tetragonal moly disilicide (space group I4/mmm), random vacancies on the Mo sublattice, concentration 37% on the molybdenum sublattice, 12.2 per 100 sites overall, frozen ions, orientationally averaged by PBEsol + Kubo-Greenwood (remark: not checked against measurements; the true value may be far higher, owing to localization; the host has few or slow carriers, so it may be off severalfold; many defects may have changed form on relaxing) => residual resistivity ρ0 413 uOhm cm, specific residual resistivity of the defects ρ0/c 34 μΩ cm per % of sites
Cl at the grain boundary of a Σ7 (321)[-111] symmetric tilt bicrystal of fcc Cu, 1.05 solute atoms/nm² by r²SCAN (remark: this method missed its lab check) => segregation energy at the most favorable segregation site, referenced to the lowest-energy bulk Cu site (negative means segregation is favorable) -1.03 eV
T-phase (P42/nmc) ZrO2 (001) film with 6 layers of metal ions and vacuum on both sides, 1 O replaced with 1 NH per face per 26 Å² surface unit cell, indices based on a 3.6 × 3.6 × 5.2 Å unit cell by one-shot HSE06 on r²SCAN+rVV10 orbitals and geometries (remark: not checked against measurements; sensitive to the arrangement of H; the k-mesh can miss a band edge) => mean electron affinity χ of the two faces, referenced to the bulk conduction band minimum 2.05 eV
substitutional As on the Sn site in freestanding 1T-SnS2 monolayer by rev-vdW-DF2 (remark: such values missed their lab check) => (+2/+1) CTL above the VBM -0.88 eV, (+2/+1) CTL below the CBM 2.36 eV, (+2/+1) charge transition level relative to the vacuum level -7.83 eV, (+1/0) CTL above the VBM 0.25 eV, (+1/0) CTL below the CBM 1.23 eV, (+1/0) charge transition level relative to the vacuum level -6.69 eV
amorphous phase of In-Ga-Zn-O with 2:3:1 cation stoichiometry, O atom (bonded to 1 In and 2 Ga; 2.60 Å from the defect) at interstitial H (charge -1; as H on metal; nearest metals Ga at 1.6 Å, In at 2.2 Å, Ga at 3.0 Å, Zn at 3.0 Å and Ga at 3.3 Å) by r²SCAN (remark: not checked against measurements; a learned potential made the glass; usually not the lowest form at this charge; includes a lasting rearrangement of the glass; without the cell's charged background, about 0.2 eV higher per unit of positive charge; with the core hole its sign may differ) => initial-state O 1s binding energy relative to the average for oxygen in the defect-free film 0.21 eV, initial-state O 1s core-level binding energy shift relative to the same atom in the defect-free structure 0.02 eV
cyclo[CH2CHCHCHCHCH] adsorbed on Co(0001) by RPBE//rev-vdW-DF2 (remark: the same calculation in rev-vdW-DF2 missed its lab check) => formation energy referenced to gas-phase CH4 and H2 7.31 eV
I2 adsorbed on Ni/Si-terminated NiSi(111) by rev-vdW-DF2 (remark: some starts fell apart, so it may be short-lived) => ΔE_ZPE upon adsorption 0.01 eV, net Bader charge of the adsorbate -0.29 e, Δφ on adsorption at 1.16 nm² per adsorbate 0.95 eV, wavenumber of the stiffest harmonic adsorbate mode 127 cm-1
wet-etch step in which aqueous NH2O⁻ breaks the Si-O bond of the SiO2 cluster model SiF3-OSi(OH)3, 3 extra explicit H2O, [etchant] = 1 M, associative pathway by PBE0-D3(BJ)/SMD//B3LYP-D4 (remark: this method missed its lab check; the change with temperature is unreliable) => log₁₀(k_TST/s⁻¹) per bond (80 °C, [etchant] = 1 M) 3.9
amorphous InGaZnO4, Zn atom (bonded to 4 O; 3.84 Å from the defect) at interstitial H (charge +1; as a hydroxyl; nearest metals Ga at 2.4 Å, Zn at 2.6 Å, Ga at 2.6 Å, Ga at 3.1 Å and Zn at 3.1 Å) by HSE06 on r²SCAN geometries (remark: such values missed their lab check; a learned potential made the glass) => ⁶⁷Zn quadrupolar coupling constant C_Q 16.1 MHz
wz-ZnO with a cation-site Mg concentration of 66.7%, unstressed, disorder represented by a single Mg32Zn16O48 quasirandom cell by GGA-PBEsol (remark: not checked against measurements) => longitudinal acoustic velocity along c (open circuit) 7.15 km/s
wurtzite AlN (space group P63mc), Ga on Al's site, in its lowest form at each charge by HSE (remark: not checked against measurements) => ΔE^f (q = 0, hydrostatic, ΔV/V0 = -1.5%) 41 meV, ΔE^f (q = 0, hydrostatic, ΔV/V0 = +1.5%) -39 meV, change in defect formation energy at -2% biaxial strain in the (001) plane for charge state 0 60 meV, change in defect formation energy at +2% biaxial strain in the (001) plane for charge state 0 -55 meV, change in defect formation energy at -1% strain under uniaxial stress along [100], charge state 0 10 meV, change in defect formation energy at +1% strain under uniaxial stress along [100], charge state 0 -10 meV
decomposition of adsorbed Ir(CO)2 to adsorbed Ir(CO) and adsorbed CO on Al/Ir-terminated IrAl(110) by harmonic transition-state theory on r²SCAN+rVV10//rev-vdW-DF2 (remark: the same calculation in rev-vdW-DF2 missed its lab check on barriers; an earlier saddle may be higher) => base-10 logarithm of the forward reaction rate constant in s⁻¹ at 200 °C 6.9, base-10 logarithm of the forward reaction rate constant in s⁻¹ at 300 °C 7.8, base-10 logarithm of the forward reaction rate constant in s⁻¹ at 400 °C 8.5, log10 of the reverse reaction rate per site in s⁻¹ at unit coverages and 300 °C 8.0